DFT results

Q: What does RPBE//rev-vdW-DF2 give for the reaction 31/2 [NiCl2]2(g) + 7 H2(g) + 12 SiH4(g) → Ni31Si12(s) + 62 HCl(g) (remark: this method missed its lab check, putting depositions too far uphill)?
A: The reaction energy without zero-point or thermal corrections is -39.38 eV, the reaction free energy at 200 °C with each gas at 1 bar is -51.38 eV, the reaction free energy at 300 °C with each gas at 1 bar is -53.80 eV and the reaction free energy at 400 °C with each gas at 1 bar is -56.25 eV.

Q: What does r²SCAN give for an O atom (bonded to 2 In, 1 Ga and 1 Zn; 3.41 Å from the defect) at interstitial H (charge +1; as a hydroxyl; nearest metals Zn at 2.4 Å, Ga at 2.5 Å, In at 2.8 Å, In at 2.9 Å and Zn at 2.9 Å) in amorphous InGaZnO4 (remark: not checked against measurements; a learned potential made the glass; includes a lasting rearrangement of the glass; without the cell's charged background, about 0.2 eV higher per unit of positive charge; with the core hole its sign may differ)?
A: The O 1s binding energy shift in the initial-state approximation, relative to the O mean in the pristine film is -0.17 eV and the O 1s BE shift (initial state only, same atom, defective minus pristine) is 0.11 eV.